DFT (r2SCAN) run on La3Ga5O12 [Ia-3d, no. 230] finished: calculated density = 6.26 g/cm^3, signed distance to the hull of all other phases (positive above) = -1 meV/atom, E_coh per atom = 5.75 eV atom⁻¹